* gaseous Zr(OMe)⁺, triplet, cation of: methoxozirconium: ωB97X-D3(BJ) Hirshfeld charge on Zr 1.00 e, total Hirshfeld charge of the OCH₃ ligand 0.00 e, Hirshfeld spin density on Zr 1.99, Hirshfeld spin population of the methoxide ligand 0.01
* anatase TiO$_{2}$ supercell of 8 formula units with 2 Ti replaced by Al and 1 O vacancy, lowest arrangement found, (101) film at -2% biaxial strain, space group P1, the ideal anatase cell's axes, single domain at 0 K and fixed strain: DFT (LDA) (remark: the same calculation in r2SCAN+rVV10 missed its lab check; the anatase cell is partly reconstructed; functionals give different space groups; for one orientation of the dopants) lowest eigenvalue of ε(0) 14.9, middle eigenvalue of the static dielectric tensor 19.0, static dielectric constant κ along the highest-permittivity principal axis 22.3
* gas-phase ion-pair formation e⁻ + AlMe2(NHMe) → AlMe2⁻ + NHMe⁺ (rearranged) + e⁻: ωB97M-V//ωB97X-D3(BJ) (remark: not checked against measurements) thermodynamic threshold (T = 0 K) 9.44 eV
* Ru(CO)$_{4}$(PF$_{3}$)⁺ → Ru(CO)$_{4}$⁺ + PF$_{3}$ (gas phase): ωB97M-V//ωB97X-D3(BJ) (remark: not checked against measurements; far from the other functionals) dissociation energy at 0 K 1.16 eV
* zinc-blende Ge$_{0.5}$Si$_{0.5}$, $\mathrm{Ca_{Si}}$ defect, 1×10²⁰ cm⁻³ of off-center calcium in the -2 charge state, ordered host model, no scattering by free electrons or holes: PBEsol (partly with r2SCAN force constants) + T-matrix and Boltzmann transport (remark: the same calculation in r2SCAN missed its lab check on dopants that give free carriers; from a small supercell, whose images affect the defect strongly; the real, disordered material conducts heat much less well; rough, as an atom is too loosely held to be harmonic) lattice thermal conductivity κ$_{L}$ at 300 K in the mass-only approximation for defect scattering 105 W/(m·K), phonon thermal conductivity at 300 K with defect-induced force-constant changes but no mass difference 29.8 W/(m·K)
* aqueous cleavage of the Si-O bond of Si(OH)3-OSO2OH (a cluster model of SiO2 in sulfuric acid) by H3PO4, 3 extra explicit H2O, [etchant] = 1 M, associative pathway: ωB97M-V/SMD//B3LYP-D4 (remark: this method missed its lab check) reactant complex (RC) electronic energy relative to infinitely separated reactants -97.8 kJ/mol, ΔE$_{elec}$ of TS1 (Si-O formation) vs. separated reactants -62.9 kJ/mol, electronic energy of the intermediate (IM, adduct) relative to the separated-reactant asymptote -62.4 kJ/mol, electronic energy of TS2 (Si-O bond cleavage and H transfer) relative to the separated reactants -60.9 kJ/mol, electronic energy ΔE of the product complex referenced to the free reactants -104.4 kJ/mol
* NiAl (space group Pm-3m), interstitial C, under 1 bar each of CH4 and H2, if no compound forms: RPBE on rescaled r2SCAN geometries (remark: not checked against measurements) log₁₀ c$_{eq}$ (dissolved C atoms per host atom, T = 100 °C) -47.5, log₁₀ c$_{eq}$ (dissolved C atoms per host atom, T = 400 °C) -23.8, log₁₀ c$_{eq}$ (dissolved C atoms per host atom, T = 800 °C) -12.6
* InGaZnO$_{4}$ (amorphous, quench rate = 3 K/ps), O atom (bonded to 2 In, 1 Ga and 1 Zn at 1.97 to 2.26 Å), no defects, quench #1: DFT (r2SCAN) (remark: such values missed their lab check; a learned potential made the glass) C_Q(¹⁷O) 1.69 MHz, EFG tensor asymmetry 0.53
* pristine rutile SnO$_{2}$(110), etch step CHF3(g) → CF2 (near the surface, with no covalent bond to it) + F (on 1 Sn) + H (on 1 O) (CHF3 breaking its C-F bond), computational cell spanning 1.29 nm² in the surface plane: r2SCAN+rVV10 (remark: not checked against measurements; sensitive to the slab's thickness) activation energy E$_{a}$ with respect to the adsorbed reactant state 0.72 eV, E(TS) − E(separated reactants) -0.07 eV, overall forward barrier (maximum energy rise between any two states in reaction order) 0.72 eV
* bare Mo(110), MoCl5 adsorbed on a full inhibitor layer of aniline (bound by aniline → C6H6N* + ½ H2; 2.6 per nm²), less one molecule per cell,, 1.54 nm² cell: r2SCAN+rVV10 closest Cl···Mo contact, Cl of the molecule to Mo of the surface 2.48 Å, interatomic distance of the closest molecule–surface molybdenum–molybdenum pair 2.53 Å, Mo height of the precursor above the pristine layer's top heavy atom -0.2 Å, net Bader charge of the adsorbed molecule -2.05 e
* amorphous In-Ga-Zn oxide (In:Ga:Zn = 2:2:1), Ga atom (bonded to 4 O; 3.51 Å from the defect) at interstitial H (charge -1; as H on metal; nearest metals In at 1.7 Å, In at 3.1 Å, In at 3.2 Å, Ga at 3.4 Å and Ga at 3.5 Å): HSE06 on r2SCAN geometries (remark: such values missed their lab check; a learned potential made the glass; usually not the lowest form at this charge; includes a lasting rearrangement of the glass) ⁷¹Ga C_Q -13.1 MHz
* wurtzite GaN, $\mathrm{Ru_{Ga}}$ defect, spin magnetic moments of 1 and 0 μB in charge states +2 and +1, respectively: DFT (r2SCAN) (remark: this method missed its lab check) E(2+/+) - E$_{VBM}$ 0.18 eV, E$_{CBM}$ - E(2+/+) 2.18 eV
* Si-O scission by HF (aqueous, HSQ cluster model SiH$_{3}$-OSiH$_{3}$), 3 extra explicit H2O, [etchant] = 1 M, associative pathway: r2SCAN-D4/SMD//B3LYP-D4 (remark: this method missed its lab check; no saddle was found, so a constrained structure stands in for it) Gibbs free energy change from the isolated reactants to transition state 3 (silicon–oxygen bond scission) at 25 °C 30.2 kJ/mol
* Si$_{2}$Ta (space group P6$_{2}$22), $\mathrm{Au_{Ta}}$ defect: DFT (r2SCAN) (remark: not checked against measurements) heat of solution of gold (references: bulk Au and bulk Ta) 4.06 eV
* cubic Dy$_{2}$O$_{3}$, $\mathrm{P_{O}}$ defect, using elemental reference phases for the atomic chemical potentials: hybrid DFT (HSE06) (remark: an unsure finite-size correction; the guest's 4f shell is frozen; not checked against measurements) defect formation energy at the valence band maximum (q = +5) -5.86 eV
* Ru(C$_{2}$H$_{5}$)(CO)$_{2}$(a) → Ru(CO)$_{2}$(a) + C$_{2}$H$_{5}$(a) on the ruthenium (0001) surface: rev-vdW-DF2 (remark: this method missed its lab check) activation barrier relative to the adsorbed reactant 0.91 eV
* the gas-phase abstraction Ru(C6H6)(chd) + NH2 → Ru(cyclo[CH2CHCHCHCHCH])(C6H6) + NH3, chd: 1,3-cyclohexadiene: transition-state theory with Eckart tunneling on r2SCAN-D4//ωB97X-D3(BJ) (remark: not checked against measurements) base-10 logarithm of the limiting high-pressure rate constant k$_{∞}$ in cm³ molecule⁻¹ s⁻¹ at 100 °C -12.7, base-10 logarithm of the limiting high-pressure rate constant k$_{∞}$ in cm³ molecule⁻¹ s⁻¹ at 200 °C -12.9, base-10 logarithm of the limiting high-pressure rate constant k$_{∞}$ in cm³ molecule⁻¹ s⁻¹ at 300 °C -12.9, base-10 logarithm of the limiting high-pressure rate constant k$_{∞}$ in cm³ molecule⁻¹ s⁻¹ at 400 °C -13.0
* wurtzite AlN:B with 25% cation substitution and B columns running along the c axis, no external stress, supercell composition Al$_{36}$B$_{12}$N$_{48}$: r2SCAN+rVV10 (remark: this method missed its lab check) k_t² 4.1 %
* La_Ru substitutional defect in amorphous Ru$_{50}$Ta$_{50}$, averaged over the different sites: DFT (r2SCAN) (remark: a learned potential made the glass) Bader charge of La 0.71 e, QTAIM atomic volume of La 18.1 Å3, magnetic moment on La 0.0 μ_B, shortest interatomic distance from La 2.59 Å
* F⁺ fragment ion production via e⁻ + SiH$_{3}$F → SiH$_{3}$ + F⁺ + 2e⁻ in the gas phase: CCSD(T)//ωB97X-D3(BJ) (remark: not checked against measurements) thermodynamic threshold (T = 0 K) 23.77 eV
* a-SiO$_{2}$ (4.1 OH/nm²), reaction O-H* + HfCp(NMe2)3 → O-Hf(C5H5)(NMe2)2* + HNMe2 (HfCp(NMe2)3 = (cyclopentadienyl)tris(dimethylamido)hafnium) at a full inhibitor layer of trimethoxy(phenyl)silane (bound by SiPh(OMe)3 + H* → SiC8H11O2* + CH4O; 2.1 per nm²), cell footprint 1.45 nm²: ωB97M-V//r2SCAN+rVV10 (remark: not checked against measurements; an unconfirmed saddle; one patch of a glass that a learned potential made; the slab has a lower form) apparent barrier (transition state vs. separated reactants) -0.28 eV, reaction barrier from the adsorbed state 0.60 eV, transition-state energy difference between the inhibited and uninhibited surfaces (inhibited − uninhibited, each at its best site) 1.43 eV
* a-Ta$_{2}$O$_{5}$ (4.7 OH/nm²), tetrakis(dimethylamido)hafnium adsorbed, cell footprint 1.27 nm²: transition-state theory on ωB97M-V//r2SCAN+rVV10 (remark: not checked against measurements; one patch of a glass that a learned potential made; the slab has a lower form) Arrhenius desorption activation energy of the intact molecule at 250 °C 2.15 eV, common logarithm of k$_{des}$ in s⁻¹ for the molecularly adsorbed species leaving intact at 150 °C -2.8, common logarithm of k$_{des}$ in s⁻¹ for the molecularly adsorbed species leaving intact at 250 °C 2.1, common logarithm of k$_{des}$ in s⁻¹ for the molecularly adsorbed species leaving intact at 350 °C 5.4, common logarithm of k$_{des}$ in s⁻¹ for the molecularly adsorbed species leaving intact at 450 °C 7.8
* β-Si3N4(0001) with 6.0 F and 6.0 NH per nm², surface F atom (bonded to Al of the adsorbate; 1.8 Å above the adsorbate-free surface's top heavy atom) beside reacted AlMe2(OiPr) (split into C4H10AlFO (with F from the slab, on F) and CH3 (on Si)), surface concentration Γ = 0.67 nm⁻²: r2SCAN+rVV10 (remark: other products may be lower) surface–adsorbate F–Al bond length 1.68 Å
* bare AlN(10-10), Cl atom (in Cl3Si; bonded to Si; one of 2 alike) of reacted SiCl4 (split into Cl3Si (on Al and N) and Cl (on Al)), coverage 1.08 per nm²: HSE06 ΔSCF on r2SCAN+rVV10 geometries (remark: its lab check passed, but had no case like this; other products may be lower) Cl 2p3/2 core ionization energy (relative to the vacuum level of the surface with no adsorbate, calibrated using one experimental peak) 204.89 eV